Calculated properties

* Ti(NH3)Br2* → Ti(NH3)Br* + Br* on N/Ti-terminated TiN(100): harmonic transition-state theory on optB88-vdW//rev-vdW-DF2 (remark: the same calculation in rev-vdW-DF2 missed its lab check on barriers) log₁₀ of the forward rate constant kf (s⁻¹) at 200 °C 3.1, log₁₀ of the forward rate constant kf (s⁻¹) at 300 °C 5.0, log₁₀ of the forward rate constant kf (s⁻¹) at 400 °C 6.4
* single Co adatom on a single pseudomorphic layer of Cu on Ru(0001): RPBE (remark: not checked against measurements; the added element's arrangement is assumed) lowest hopping diffusion barrier 0.077 eV, E_exch, barrier for swapping with a top-layer atom 0.434 eV
* elemental rhodium in No. 225, atomic oxygen adsorbed on the (111) surface, O in a mid-terrace fcc site on unreconstructed vicinal (332), coordinated to 3 terrace Rh, close-packed B-type steps (triangular microfacet), terrace width 12.3 Å, one O per 8.0 Å of step: PBEsol (remark: converged only to about 0.04 eV) work function minus that of the bare surface 0.16 eV
* thermal ALD of Al3Sc on Al/Sc-terminated Al3Sc(111) from ScCp2Cl, then AlH(CH3)2, doses: 10 Pa for 2 s then 100 Pa for 10 s, with 5 s purges: a mean-field microkinetic model on rev-vdW-DF2 (worse than guessing on published processes) (remark: this model missed its lab check; the model has no sink for the precursor's carbon, so any that stays limits growth; no growth of Al3Sc, with solid C favoured; that may be false, as this functional puts deposition too far uphill; the co-reactant alone keeps depositing its own metal; not yet steady) net Al growth per cycle at 100 °C 0.63 atoms/nm², net Sc growth per cycle at 100 °C 0.00 atoms/nm²
* [TaF(OH)5]⁻ + HF = [TaF2(OH)4]⁻ + H2O (aqueous): DLPNO-CCSD(T)/CBS//B3LYP-D4 plus ωB97M-V/SMD solvation with no outer waters (remark: not checked against measurements, and ωB97M-V/SMD's mean absolute error on binding constants is 8.1 log units) log_10 K (25 °C) 10.1
* amorphous In-Ga-Zn-O (In:Ga:Zn = 5:1:6), O atom (of a hydroxyl; neighbours In at 2.14 Å (which has 5 O), In at 2.20 Å (6 O), Zn at 2.47 Å (5 O); H at 0.994 Å; 0.99 Å from the defect) at interstitial H (charge +1; as a hydroxyl; nearest metals In at 2.5 Å, In at 2.7 Å, In at 2.7 Å, Zn at 2.8 Å and Zn at 3.0 Å): LAK on r2SCAN geometries (remark: such values missed their lab check; a learned potential made the glass) ¹⁷O quadrupolar coupling constant C_Q -4.74 MHz, EFG asymmetry parameter η 0.67
* bare Mo(110), ordered monolayer of the carboxylic acid C13H23F3O2 (R-COOH → RCOO* + ½ H2, R = 12,12,12-trifluorododecyl), 4.09 molecules per nm², 2 per cell: optB88-vdW on rev-vdW-DF2 geometries (remark: not checked against measurements; a carboxylate has bent over, and binds through its carbon too) per-molecule reaction energy ΔEr (from the uncoated surface and gaseous reactant, ΔEr < 0 favorable) -3.79 eV
* oxidation of the Si-Si bond in the silicon cluster model Si(SiH3)2(OH)-SiH3 by H2O2 in aqueous solution, no further explicit waters, etchant at 1 mol/L, one-step oxidation: DLPNO-CCSD(T)/CBS//B3LYP-D4 plus ωB97M-V/SMD solvation (remark: this method missed its lab check; a closed shell was kept, though an open one is lower) Gibbs free energy of activation ΔG‡ at 25 °C for the greatest climb from the reactants or any previously reached minimum 125.9 kJ mol⁻¹, log₁₀(k_TST/s⁻¹) per bond (25 °C, [etchant] = 1 M) -9.3
* Si(100)-(2×1), with one NH2 and one H on each dimer, and every NH2 on the same side of the row, band of the Si-N stretch of NH bonded to Mo and Si (mixed with the Mo-N stretch of NH bonded to Mo and Si; motion of the slab's own bonds; one mode per cell) at the reacting site after the step N-H* + MoO2Cl2 → N-MoO2Cl* + HCl, 1.2 nm² cell: rev-vdW-DF2 (remark: the product may have lower forms) ν̃_harm 574 cm⁻¹
* bare (111)-oriented iridium surface, surface Ir atom (bonded to 9 Ir, and to Cl of the adsorbate; level with the adsorbate-free surface's top heavy atom; one of 4 alike) beside the adsorbed product of the step BCl3 → BCl2* + Cl*, adsorbed at a surface density of 0.98 × 10¹⁴ per cm²: r2SCAN+rVV10 (remark: the product may have lower forms) d_min(Ir–Ir) 2.64 angstrom, maximum Ir–Ir bond length 2.80 angstrom, surface–adsorbate Ir–Cl bond length 2.48 angstrom
* gaseous RuHF⁺, quartet, cation of: fluorohydridoruthenium: ωB97X-D3(BJ) interatomic distance d(Ru-H) 1.546 angstrom, interatomic distance d(Ru-F) 1.775 angstrom, F-Ru-H bond angle 92 degrees
* ThCr2Si2-type BaRu2As2 in I4/mmm, r2SCAN structure: r2SCAN ρλ along the a axis at constant λ 23.4 ×10⁻¹⁶ Ω m², resistivity–mean free path product for transport along c, constant-λ approximation 38.9 ×10⁻¹⁶ Ω m², ρ×λ figure of merit (constant mean free path, from the isotropic average of the conductivity tensor) 26.9 ×10⁻¹⁶ Ω m²
* surface decomposition of CH3CH(CH3)NCHC* to CH3C(CH3)NCHC* + H* on the Si termination of CoSi2(111): rev-vdW-DF2 (remark: not checked against measurements) ΔrE for separately adsorbed species 0.41 eV
* amorphous oxide of In and Ga in the atomic ratio 1:1, O atom (bonded to 1 In and 2 Ga; 2.75 Å from the defect) at an O vacancy (charge 0; the missing O was bonded to 3 In; nearest metals In at 1.8 Å, In at 2.0 Å, In at 2.0 Å, Ga at 3.2 Å and In at 3.6 Å): r2SCAN (remark: such values missed their lab check; a learned potential made the glass) ¹⁷O quadrupolar coupling constant C_Q 6.38 MHz, EFG asymmetry parameter η 0.31
* solution-phase equilibrium C2H5NO2 + [Zr(OH)2(H2O)6]²⁺ ⇌ [Zr(C2H5NO2)(OH)2(H2O)4]²⁺ + 2 H2O (solvent: water), ligand, in any protonation state: glycinate: ωB97M-V/SMD//B3LYP-D4 with 12 explicit outer waters plus a DLPNO-CCSD(T) correction found without them (remark: not checked against measurements, and ωB97M-V/SMD's mean absolute error on binding constants is 1.8 log units) log_10 K (25 °C) 1.3
* monolayer h-BN, etch step ClF3(g) → ClF2 (near the surface, with no covalent bond to it) + F (on 1 B), where the ClF2 is held as an anion (ClF3 breaking its Cl-F bond), 1.35 nm² cell: r2SCAN+rVV10 vacuum-aligned HOMO level of the starting slab -6.42 eV, vacuum-aligned LUMO level of the starting slab -0.83 eV, Δμz per cell (TS − initial surface, z pointing out of the surface) -0.52 e Å